Simulation summary

When BaCaSn3 (space group Cmce, no. 64) is calculated with r2SCAN, the CIELAB lightness is 77, the CIE a* is -1, the CIELAB b* is 1 and the chroma C* is 1.
When Hf3Co2Ru (space group P4/mmm, no. 123) is calculated with r2SCAN, the CIELAB lightness is 73, the CIE a* is 1, the CIELAB b* is -5 and the chroma C* is 5.
We ran r2SCAN on CaPtZn2 (space group Cmcm) and found that its CIELAB lightness is 84, its CIE a* is -2, its CIELAB b* is 8 and its chroma C* is 8.
We ran r2SCAN on Cu2Ga3Al (space group P-4m2) and found that its CIELAB lightness is 82, its CIE a* is -7, its CIELAB b* is -11 and its chroma C* is 13.
When Sr2LaPt4Ga3 (space group P-4m2, no. 115) is calculated with r2SCAN, the CIELAB lightness is 77, the CIE a* is -3, the CIELAB b* is 10 and the chroma C* is 11.
When Hf2Al3 (space group P4/m) is calculated with r2SCAN, the CIELAB lightness is 78, the CIE a* is 0.00, the CIELAB b* is 3 and the chroma C* is 3.
When YScZn2Sn2 (space group P63/mmc) is calculated with r2SCAN, the CIELAB lightness is 78, the CIE a* is -1, the CIELAB b* is 1 and the chroma C* is 2.
When Sc3ZrRu4 (space group R-3m, no. 166) is calculated with r2SCAN, the CIELAB lightness is 73, the CIE a* is -4, the CIELAB b* is 4 and the chroma C* is 5.
When Ta2Pd9Ga (space group P4/mmm) is calculated with r2SCAN, the CIELAB lightness is 83, the CIE a* is -2, the CIELAB b* is 2 and the chroma C* is 3.
We ran r2SCAN on Sc5Rh3 (space group Cmmm) and found that its CIELAB lightness is 74, its CIE a* is 5, its CIELAB b* is 1 and its chroma C* is 6.
When CeRu2B2 (space group Fddd, no. 70) is calculated with r2SCAN, the CIELAB lightness is 77, the CIE a* is 1, the CIELAB b* is 0.00 and the chroma C* is 1.
We ran r²SCAN+rVV10 on K2In3Cl8 (space group C2/m, no. 12) and found that its CIELAB lightness is 41, its CIE a* is -4, its CIELAB b* is -2 and its chroma C* is 4.